Calculated properties

clean (110) surface of tungsten, (cyclopentadienyl)tris(dimethylamido)hafnium adsorbed on a full inhibitor layer of butyl(dimethylamino)dimethylsilane (bound by SiMe2(nBu)(NMe2) → SiC8H20N* + ½ H2; 2.0 per nm²), 1.48 nm² cell by transition-state theory on r2SCAN+rVV10 (remark: not checked against measurements; with estimated vibrations) → Arrhenius activation energy of molecular desorption (250 °C) 0.88 eV, log10 of the prefactor of molecular desorption in s⁻¹ (250 °C) 19.1, log10 of the rate constant of molecular desorption in s⁻¹ (150 °C) 8.6, log10 of the rate constant of molecular desorption in s⁻¹ (250 °C) 10.6, log10 of the rate constant of molecular desorption in s⁻¹ (350 °C) 12.0
monoclinic ZrO₂, pair made of a N atom occupying an O lattice site and an interstitial H atom, charge +1, spin 1/2, on the O site with 3 Zr at a mean 2.09 Å, about C1 symmetry, nucleus: O with 3 Zr at 2.05 to 2.20 Å, 2.64 Å from the atom with the most spin by PBEsol on HSE06 geometries (remark: this charge is never the stable one) → isotropic ¹⁷O hyperfine coupling a -13.7 MHz, axial ¹⁷O hyperfine coupling b (A∥ = a + 2b) -13.5 MHz, net spin on the atom (in its Voronoi cell) 0.086 electrons
O vacancy near the interface of orthorhombic Hf₀.₅Zr₀.₅O₂(100) on amorphous SiO₂, 0.7 Å into the orthorhombic Hf0.5Zr0.5O2 from interface 1, total charge 0, reaction: the O vacancy + H2 → 2 H on its cations by r2SCAN+rVV10 (remark: one path at one site in one model; the start was held apart, and is no minimum; the H2 is bound to the site; a doubtful saddle; no saddle lies above both ends; more than one step, with one saddle converged; not checked against measurements) → forward barrier 0.00 eV
In-Zn-O in the amorphous phase (In:Zn at. ratio 2:1), O atom (bonded to 4 In; 2.57 Å from the defect) at interstitial H (charge -1; as a hydroxyl; nearest metals In at 2.3 Å, Zn at 2.3 Å, In at 2.4 Å, In at 2.5 Å and In at 2.9 Å) by LAK on r2SCAN geometries (remark: such values missed their lab check; a learned potential made the glass; it may ionize in a larger cell; metals trap two of the electrons, and in HSE06 such forms are almost never as stable as charge +1; includes a lasting rearrangement of the glass) → quadrupole coupling C_Q of ¹⁷O 1.94 MHz
the reaction C2H4* → CH2CH* + H* on Ru(10-15) by rev-vdW-DF2 (remark: this method missed its lab check) → activation barrier from the adsorbed reactant 0.51 eV, energy of the transition state relative to the gas-phase reactant -1.26 eV
interstitial C near the interface of SiO2 on the polar faces of 4H-SiC, 0.6 Å into the amorphous SiO2 from interface 2, the C face, (000-1), of 4H-SiC against SiO2, bonded to 1 C + 2 O at charge +2, bonded to 1 C + 1 H + 1 O + 1 Si at charge -2 by r2SCAN meta-GGA (remark: one site in one model; includes a wider rearrangement of the stack; the same calculation in HSE06 missed its lab check) → transition level above valence band of 4H-SiC (+2/0) 0.01 eV
amorphous 1:3:2 indium-gallium-zinc oxide, O atom (bonded to 1 Ga and 2 Zn at 1.82 to 1.97 Å), defect-free, quenched sample 4 by r2SCAN with semicore states (remark: such values missed their lab check; a learned potential made the glass) → quadrupole coupling C_Q of ¹⁷O 4.00 MHz
N(CH₃)₂ adsorbed on Ru/Si-terminated CsCl-type RuSi(110) by RPBE//rev-vdW-DF2 (remark: the same calculation in rev-vdW-DF2 missed its lab check) → formation energy (against CH4(g), NH3(g) and H2(g)) 2.69 eV
β-Si3N4 (space group P63/m), C on Si's site next to a vacancy of N, charge +1, on the N site with 3 Si at 1.73 Å, atom: C with 3 N at 1.38 to 1.40 Å, part of the defect by PBEsol ΔSCF on r2SCAN geometries (remark: such values missed their lab check; less sure, as charge may have moved towards the hole) → core-level C 1s binding-energy shift (relative to C on Si's site at charge 0) -0.21 eV
clean TiN(100), reaction RuCp2 → C10H9Ru* + H* (by C-H scission, with the H going to the surface's N; RuCp2 = bis(cyclopentadienyl)ruthenium) at a full inhibitor layer of butanethiol (bound by BuSH → C4H9S* + ½ H2; 5.6 per nm²), 1.78 nm² cell, gas at 10 Pa by transition-state theory on optB88-vdW//r2SCAN+rVV10 (remark: not checked against measurements; from a constrained structure, not a true saddle; the final products' energy is unknown; the inhibitors move aside, over an unknown barrier; the reference layer relaxed to a lower form; with estimated vibrations) → log10 of the net rate per site in s⁻¹, ignoring competing reactions (150 °C) -71.9, log10 of the net rate per site in s⁻¹, ignoring competing reactions (250 °C) -58.1, log10 of the net rate per site in s⁻¹, ignoring competing reactions (350 °C) -48.7
aqueous cleavage of the Ge-O bond of Ge(GeH3)3-OH (a cluster model of germanium) by H2O2 (keeping its O-O bond), 3 further explicit waters, etchant at 1 mol/L, associative path by r2SCAN-D4/SMD//B3LYP-D4 (remark: this method missed its lab check; the change with temperature is unreliable) → log10 of the Eyring rate per bond in s⁻¹ (80 °C, 1 mol/L of etchant) -1.6
the gas-phase ligand exchange AlH(CH3)2 + SiCl4 → AlH(CH3)Cl + SiCl3CH3 by ωB97X-D3(BJ) → Al-C distance (reacting bond in the first reactant) 1.95 Å, Al-C Mayer bond order (reacting bond in the first reactant) 1.06, Hirshfeld charge on the Al in the first reactant 0.55 e, Si-Cl distance (reacting bond in the second reactant) 2.02 Å, Si-Cl Mayer bond order (reacting bond in the second reactant) 1.25, Hirshfeld charge on the Si in the second reactant 0.34 e
a free-standing (010) film of 4 cation layers cut from polar orthorhombic (Pca21) HfO2, polar axis c, in-plane lattice relaxed, with areas as cut, bare by r2SCAN+rVV10 (remark: not checked against measurements; the k-mesh can miss a band edge) → ionisation energy (mean of both faces) 7.52 eV, electron affinity (mean of both faces) 3.26 eV, calculated band gap (counting any surface states) 4.3 eV
gas-phase dissociative ionization e⁻ + B(CH2Ph)Cl2 → B(CH2Ph)Cl⁺ (rearranged) + Cl + 2 e⁻ by PBE0-D3(BJ)//ωB97X-D3(BJ) (remark: not checked against measurements) → thermochemical threshold energy at 0 K 11.34 eV
missing O atom with F added, near the boundary of amorphous SiO₂ on amorphous InGaZnO₄ (model 2), 0.5 Å into the amorphous InGaZnO4 from interface 1 by HSE06 hybrid DFT (remark: one site in one model; includes a wider rearrangement of the stack; not checked against measurements) → binding energy (positive if bound) relative to a free F atom (charge +1 before and after) 6.20 eV
wurtzite ZnO with Mg on 33.3% of the cation sites, (0001) film at -3% biaxial strain, one quasi-random Zn32Mg16O48 cell, uniform polarization reversal through the layered hexagonal structure by DFT (PBEsol) → spontaneous polarization (half the charge switched along c) 95.7 μC/cm²